DFT results

Crystal; Symmetry; Case; Functional; Remark; Result
lanthanum copper sulfide LaCuS2; P3m1; (11-20)-oriented surface, 10.1 Å film; HSE12; -; conduction band minimum below the vacuum level 2.05 eV
Na2CN2; C2/m; (100) surface, 9.5 Å film; LDA; -; ionization energy 4.38 eV
intermetallic YSc2Al; P4/mmm; La-for-Y substitution, 1 in 8; HSE06; -; ΔE_sub 0.18 eV
intermetallic PtIn2; I4/mcm; -; HSE06; doubtful: it includes the strain energy of another functional's geometry; E_f -0.53 eV/atom